| Crystal | Symmetry | Functional | Volume [Å3/atom] |
|---|---|---|---|
| Zr₃TaMo₄C₈ | #194 | r2SCAN meta-GGA | 11 |